Simulation summary

MFM capacitor at V = 0 (film: Pca21 Hf0.5Zr0.5O2 (111), both electrodes: Ru (0001)), 6 cation planes thick, ordered alloy, hcp Ru strained to fit the film, abrupt single-domain model, polarization counted from cubic fluorite, with 1/2 O removed for each outermost cation at its top interface, polarized away from the top interface, at the interface that the polarization points toward; r2SCAN+rVV10 (remark: not checked against measurements); d_int (last cation plane of the film to first plane of the electrode): 2.79 Å; vertical buckling in the electrode's terminating layer at the interface: 0.15 Å; QTAIM charge per unit area on the closer half of the electrode: -0.85 e/nm²; mean QTAIM charge of the outermost O atoms in the film: -1.27 e; Δz_max of the film's O beyond its outermost cations: 0.79 Å
wurtzite-phase AlN (0001) layer between two grounded N-terminated HfN (111) contacts, 8 cation planes thick, rock-salt HfN strained to fit the film, abrupt single-domain model, at the interface that the polarization points toward; r2SCAN+rVV10 (remark: not checked against measurements); d_int (last cation plane of the film to first plane of the electrode): 1.87 Å; vertical buckling in the electrode's terminating layer at the interface: 0.00 Å; QTAIM charge per unit area on the closer half of the electrode: -7.23 e/nm²; mean QTAIM charge of the outermost N atoms in the film: -2.39 e; Δz_max of the film's N beyond its outermost cations: -0.61 Å
shorted HfO2-based FeCAP (Pca21 phase, (001) orientation) with CoSi2(001) electrodes terminated by silicon, 8 cation planes thick, fluorite-type CoSi2 strained to fit the film, abrupt single-domain model, polarization counted from cubic fluorite, at the interface that the polarization points toward; r2SCAN+rVV10 (remark: not checked against measurements; the electrode is strained by up to 5.6%); d_int (last cation plane of the film to first plane of the electrode): 2.30 Å; vertical buckling in the electrode's terminating layer at the interface: 0.08 Å; QTAIM charge per unit area on the closer half of the electrode: 1.49 e/nm²; mean QTAIM charge of the outermost O atoms in the film: -1.48 e; Δz_max of the film's O beyond its outermost cations: 0.61 Å
a shorted capacitor of tetragonal (P4mm) PbTiO3 (001) between SrO-ended SrRuO3(001) electrodes, 17 cation planes thick, ending in TiO2, at -2% biaxial strain, cubic perovskite SrRuO3 strained to fit the film, abrupt single-domain model, at the interface that the polarization points toward; r2SCAN+rVV10 (remark: not checked against measurements); d_int (last cation plane of the film to first plane of the electrode): 1.95 Å; vertical buckling in the electrode's terminating layer at the interface: 0.29 Å; QTAIM charge per unit area on the closer half of the electrode: -0.15 e/nm²; mean QTAIM charge of the outermost O atoms in the film: -1.28 e; Δz_max of the film's O beyond its outermost cations: -0.24 Å
MFM capacitor at V = 0 (film: Pca21 Hf0.5Zr0.5O2 (001), both electrodes: Mo (110)), 8 cation planes thick, ordered alloy, bcc Mo strained to fit the film, abrupt single-domain model, polarization counted from cubic fluorite, with W in place of all the outermost cations and 1 O added for each outermost cation at its top interface, polarized toward the top interface, at the interface that the polarization points toward; r2SCAN+rVV10 (remark: not checked against measurements); d_int (last cation plane of the film to first plane of the electrode): 2.56 Å; vertical buckling in the electrode's terminating layer at the interface: 0.30 Å; QTAIM charge per unit area on the closer half of the electrode: 6.21 e/nm²; mean QTAIM charge of the outermost O atoms in the film: -1.06 e; Δz_max of the film's O beyond its outermost cations: 1.41 Å
Ta(110)/w-Al0.67Sc0.33N(0001)/Ta(110) capacitor in short circuit, 8 cation planes thick, ordered alloy with zigzag chains of the rarer cation, bcc Ta strained to fit the film, single domain, at the interface that the polarization points away from; r2SCAN+rVV10 (remark: not checked against measurements; the electrode is strained by up to 5.2%; an interface reacted); d_int (last cation plane of the film to first plane of the electrode): 2.42 Å; vertical buckling in the electrode's terminating layer at the interface: 0.56 Å; QTAIM charge per unit area on the closer half of the electrode: 7.10 e/nm²; mean QTAIM charge of the outermost N atoms in the film: -2.02 e; Δz_max of the film's N beyond its outermost cations: 3.46 Å
a shorted capacitor of polar (Pca21) Hf0.5Zr0.5O2 (001) between W(110) electrodes, 8 cation planes thick, ordered alloy, bcc W strained to fit the film, abrupt single-domain model, polarization counted from cubic fluorite, with La in place of all the outermost cations and 1/2 O removed for each outermost cation at its top interface, polarized toward the top interface, at the interface that the polarization points toward; r2SCAN+rVV10 (remark: not checked against measurements; the film reconstructed here); d_int (last cation plane of the film to first plane of the electrode): 2.97 Å; vertical buckling in the electrode's terminating layer at the interface: 0.41 Å; QTAIM charge per unit area on the closer half of the electrode: -1.46 e/nm²; mean QTAIM charge of the outermost O atoms in the film: -1.27 e; Δz_max of the film's O beyond its outermost cations: 0.78 Å
WZ Al0.67Sc0.33N(0001) between B-terminated ZrB2(0001) plates with no voltage across them, 8 cation planes thick, ordered alloy with zigzag chains of the rarer cation, AlB2-type ZrB2 strained to fit the film, abrupt single-domain model, at the interface that the polarization points toward; r2SCAN+rVV10 (remark: not checked against measurements); d_int (last cation plane of the film to first plane of the electrode): 2.32 Å; vertical buckling in the electrode's terminating layer at the interface: 0.06 Å; QTAIM charge per unit area on the closer half of the electrode: -5.18 e/nm²; mean QTAIM charge of the outermost N atoms in the film: -2.21 e; Δz_max of the film's N beyond its outermost cations: -0.54 Å
a shorted capacitor of wurtzite GaN (0001) between Ta-ended TaC(111) electrodes, 8 cation planes thick, rock-salt TaC strained to fit the film, single domain, at the interface that the polarization points toward; r2SCAN+rVV10 (remark: not checked against measurements; an interface reacted; the film reconstructed here); d_int (last cation plane of the film to first plane of the electrode): 3.00 Å; vertical buckling in the electrode's terminating layer at the interface: 0.00 Å; QTAIM charge per unit area on the closer half of the electrode: 13.80 e/nm²; mean QTAIM charge of the outermost N atoms in the film: -1.62 e; Δz_max of the film's N beyond its outermost cations: 1.89 Å
shorted capacitor of monoclinic (P21/c) Hf0.5Zr0.5O2 (001) between Ti-ended TiN(111) electrodes, 8 cation planes thick, ordered alloy, clamped to the polar phase's lattice, twofold axis a along the polar phase's long axis, rock-salt TiN strained to fit the film, abrupt single-domain model, at the wider of its two interfaces; r2SCAN+rVV10 (remark: not checked against measurements; the film reconstructed here); d_int (last cation plane of the film to first plane of the electrode): 2.70 Å; vertical buckling in the electrode's terminating layer at the interface: 0.19 Å; QTAIM charge per unit area on the closer half of the electrode: 6.12 e/nm²; mean QTAIM charge of the outermost O atoms in the film: -1.41 e; Δz_max of the film's O beyond its outermost cations: 1.68 Å
short-circuited metal-ferroelectric-metal capacitor of P4mm BaTiO3(001) with SrO-terminated SrRuO3(001) as the metal, 17 cation planes thick, ending in TiO2, at -1% biaxial strain, cubic perovskite SrRuO3 strained to fit the film, abrupt single-domain model, at the interface that the polarization points away from; r2SCAN+rVV10 (remark: not checked against measurements); d_int (last cation plane of the film to first plane of the electrode): 1.98 Å; vertical buckling in the electrode's terminating layer at the interface: 0.09 Å; QTAIM charge per unit area on the closer half of the electrode: 1.72 e/nm²; mean QTAIM charge of the outermost O atoms in the film: -1.31 e; Δz_max of the film's O beyond its outermost cations: 0.12 Å
wurtzite-phase Zn0.67Mg0.33O (0001) layer between two grounded Ta-terminated TaN (111) contacts, 8 cation planes thick, ordered alloy with zigzag chains of the rarer cation, rock-salt TaN strained to fit the film, single domain, at the interface that the polarization points toward; r2SCAN+rVV10 (remark: not checked against measurements; an interface reacted); d_int (last cation plane of the film to first plane of the electrode): 2.71 Å; vertical buckling in the electrode's terminating layer at the interface: 0.17 Å; QTAIM charge per unit area on the closer half of the electrode: 8.91 e/nm²; mean QTAIM charge of the outermost O atoms in the film: -1.42 e; Δz_max of the film's O beyond its outermost cations: 1.83 Å
wurtzite-phase Al0.67Sc0.33N (0001) layer between two grounded Ti-terminated TiN (111) contacts, 8 cation planes thick, ordered alloy with zigzag chains of the rarer cation, rock-salt TiN strained to fit the film, single domain, with 1/3 N added for each outermost cation at its top interface, polarized toward the top interface, at the interface that the polarization points away from; r2SCAN+rVV10 (remark: not checked against measurements; the electrode is strained by up to 5.6%); d_int (last cation plane of the film to first plane of the electrode): 2.46 Å; vertical buckling in the electrode's terminating layer at the interface: 0.08 Å; QTAIM charge per unit area on the closer half of the electrode: 5.89 e/nm²; mean QTAIM charge of the outermost N atoms in the film: -2.18 e; Δz_max of the film's N beyond its outermost cations: 0.86 Å
MFM capacitor at V = 0 (film: Pca21 HfO2 (001), both electrodes: Ag (111)), 8 cation planes thick, fcc Ag strained to fit the film, abrupt single-domain model, polarization counted from cubic fluorite, at the interface that the polarization points away from; r2SCAN+rVV10 (remark: not checked against measurements); d_int (last cation plane of the film to first plane of the electrode): 3.09 Å; vertical buckling in the electrode's terminating layer at the interface: 0.25 Å; QTAIM charge per unit area on the closer half of the electrode: 1.91 e/nm²; mean QTAIM charge of the outermost O atoms in the film: -1.23 e; Δz_max of the film's O beyond its outermost cations: 1.25 Å
a shorted capacitor of polar (Pca21) HfO2 (001) between Ti-ended TiN(111) electrodes, 6 cation planes thick, rock-salt TiN strained to fit the film, abrupt single-domain model, polarization counted from cubic fluorite, at the interface that the polarization points toward; r2SCAN+rVV10 (remark: not checked against measurements); d_int (last cation plane of the film to first plane of the electrode): 2.59 Å; vertical buckling in the electrode's terminating layer at the interface: 0.25 Å; QTAIM charge per unit area on the closer half of the electrode: 4.06 e/nm²; mean QTAIM charge of the outermost O atoms in the film: -1.34 e; Δz_max of the film's O beyond its outermost cations: 1.38 Å
(001)-oriented polar orthorhombic HfO2 (space group Pca2_1) between short-circuited nitrogen-terminated MoN(0001) electrodes, 8 cation planes thick, NiAs-type MoN strained to fit the film, abrupt single-domain model, polarization counted from cubic fluorite, polarity named as it started, at the interface that the polarization points away from; r2SCAN+rVV10 (remark: not checked against measurements; the electrode is strained by up to 5.7%; the film didn't stay uniform, so its phase and any polarization are only the starting ones; an electrode reconstructed; the film reconstructed here); d_int (last cation plane of the film to first plane of the electrode): 3.71 Å; vertical buckling in the electrode's terminating layer at the interface: 0.27 Å; QTAIM charge per unit area on the closer half of the electrode: 2.29 e/nm²; mean QTAIM charge of the outermost O atoms in the film: -1.16 e; Δz_max of the film's O beyond its outermost cations: 1.46 Å
Pt(111)/w-Al0.67Sc0.33N(0001)/Pt(111) capacitor in short circuit, 10 cation planes thick, ordered alloy with zigzag chains of the rarer cation, fcc Pt strained to fit the film, abrupt single-domain model, at the interface that the polarization points toward; r2SCAN+rVV10 (remark: not checked against measurements); d_int (last cation plane of the film to first plane of the electrode): 2.42 Å; vertical buckling in the electrode's terminating layer at the interface: 0.07 Å; QTAIM charge per unit area on the closer half of the electrode: -5.28 e/nm²; mean QTAIM charge of the outermost N atoms in the film: -2.18 e; Δz_max of the film's N beyond its outermost cations: -0.46 Å
wurtzite-phase Al0.67Sc0.33N (0001) layer between two grounded N-terminated NbN (111) contacts, 8 cation planes thick, ordered alloy with zigzag chains of the rarer cation, rock-salt NbN strained to fit the film, abrupt single-domain model, at the interface that the polarization points away from; r2SCAN+rVV10 (remark: not checked against measurements; the electrode is strained by up to 5.0%; an electrode reconstructed); d_int (last cation plane of the film to first plane of the electrode): 2.82 Å; vertical buckling in the electrode's terminating layer at the interface: 0.28 Å; QTAIM charge per unit area on the closer half of the electrode: 1.20 e/nm²; mean QTAIM charge of the outermost N atoms in the film: -2.00 e; Δz_max of the film's N beyond its outermost cations: 0.65 Å
Al(111)/w-Al0.67Sc0.33N(0001)/Al(111) capacitor in short circuit, 8 cation planes thick, ordered alloy with zigzag chains of the rarer cation, fcc Al strained to fit the film, abrupt single-domain model, with 2/3 N added for each outermost cation at its top interface, polarized toward the top interface, at the interface that the polarization points toward; r2SCAN+rVV10 (remark: not checked against measurements; an electrode reconstructed); d_int (last cation plane of the film to first plane of the electrode): 2.92 Å; vertical buckling in the electrode's terminating layer at the interface: 0.32 Å; QTAIM charge per unit area on the closer half of the electrode: 12.90 e/nm²; mean QTAIM charge of the outermost N atoms in the film: -2.32 e; Δz_max of the film's N beyond its outermost cations: 1.91 Å